Calculated properties

compound & space group & case & method & remark & result \\
\hline
In3Se2 & Fdd2 & (100) surface, 12.1 Å film & DFT-LDA & - & average DOS within approximately ±0.2 eV of the Fermi level 0.155 states/eV per atom \\
Mg3Rh2Zn4 & C2/m & (100) slab, 16.6-Å-thick slab & BLYP & - & average DOS within approximately ±0.2 eV of the Fermi level 0.347 states/eV per atom \\
fluorite-type platinum dialuminide & Fm-3m & (311) slab, 7.1-Å-thick slab & r2SCAN+SOC & - & average DOS within approximately ±0.2 eV of the Fermi level 0.504 states/eV per atom \\
RuCoCu & - & film, in (10-10) orientation,, film thickness ~9 Å & HISS & - & average DOS within approximately ±0.2 eV of the Fermi level 0.342 states/eV per atom; electron spin polarization in an energy window around EF -12.88 %; largest local spin magnetic moment μ_spin 2.360 μ_B \\
PtAl3 & Pnma & (100) slab, 6.8-Å-thick slab & HSE12s & - & average DOS within approximately ±0.2 eV of the Fermi level 0.133 states/eV per atom \\
BaIr8P4 & I4/m & (110) slab, 14.6-Å-thick slab & HSE06 hybrid DFT & - & average DOS within approximately ±0.2 eV of the Fermi level 0.323 states/eV per atom \\
Ca2PdAu & P21/m & (010) surface, 6.7 Å film & r2SCAN+SOC & - & average DOS within approximately ±0.2 eV of the Fermi level 0.553 states/eV per atom \\
Mo2Ru3Ni & P3m1 & - & r2SCAN meta-GGA & - & average DOS within approximately ±0.2 eV of the Fermi level 1.019 states/eV per atom \\
Sc4RhPd2Ag & R-3m & - & HSE06 hybrid DFT & - & average DOS within approximately ±0.2 eV of the Fermi level 0.455 states/eV per atom \\
NbWO4 & I41md & (110) slab, 4.9-Å-thick slab & HSE06 hybrid DFT & - & average DOS within approximately ±0.2 eV of the Fermi level 0.085 states/eV per atom \\
Cu3Sn & Pm-3m & (111) slab, 11.0-Å-thick slab & HSE06 hybrid DFT & doubtful & average DOS within approximately ±0.2 eV of the Fermi level 0.263 states/eV per atom \\
Ta2RuN3 & P-62m & (10-10) slab, 13.3-Å-thick slab & WC & - & average DOS within approximately ±0.2 eV of the Fermi level 0.637 states/eV per atom \\
RuIr4 & I4/m & - & r2SCAN meta-GGA & - & average DOS within approximately ±0.2 eV of the Fermi level 0.849 states/eV per atom \\
Zr4NS & I41md & (110) surface, 8.4 Å film & HISS & - & average DOS within approximately ±0.2 eV of the Fermi level 0.656 states/eV per atom \\
La2RuPd & Fm-3m & (110) slab, 7.5-Å-thick slab & optB88-vdW & - & average DOS within approximately ±0.2 eV of the Fermi level 0.878 states/eV per atom \\
Mo3Cr4 & I4/mmm & (110) slab, 10.5-Å-thick slab & v2-sregTM & - & average DOS within approximately ±0.2 eV of the Fermi level 0.851 states/eV per atom \\
Ti5Fe4Ga & P4/mmm & (101) slab, 11.5-Å-thick slab & r2SCAN meta-GGA & - & average DOS within approximately ±0.2 eV of the Fermi level 0.580 states/eV per atom \\
MoReS3Se & P2/m & nanosheet, 2-layer & r2SCAN+D3(BJ) & - & average DOS within approximately ±0.2 eV of the Fermi level 0.495 states/eV per atom \\
Au5Ag2Al & Pbam & (100) slab, 11.2-Å-thick slab & DFT (PBEsol) & doubtful & average DOS within approximately ±0.2 eV of the Fermi level 0.277 states/eV per atom \\
Fe5Pt2Pd2Ni & P4mm & (110) slab, 7.5-Å-thick slab & HSE12 & - & average DOS within approximately ±0.2 eV of the Fermi level 0.225 states/eV per atom; electron spin polarization in an energy window around EF -4.24 %; largest local spin magnetic moment μ_spin 3.596 μ_B \\
HfPd4In3 & I4/mmm & (100) slab, 6.9-Å-thick slab & r2SCAN meta-GGA & - & average DOS within approximately ±0.2 eV of the Fermi level 0.420 states/eV per atom \\
Sc3Cu4Si2 & P-62m & (10-10) slab, 5.5-Å-thick slab & vdW-DF2 & - & average DOS within approximately ±0.2 eV of the Fermi level 0.774 states/eV per atom \\
FeNi5 & P4/mmm & (110) surface, 10.4 Å film & HSE06 hybrid DFT & doubtful: the cells may be in different spin or electronic states, so their differences needn't come from the stated change & average DOS within approximately ±0.2 eV of the Fermi level 0.270 states/eV per atom; electron spin polarization in an energy window around EF 4.53 % \\
Sb5Se8 & F-43m & (001) slab, 11.7-Å-thick slab & HSEsol & - & average DOS within approximately ±0.2 eV of the Fermi level 0.279 states/eV per atom \\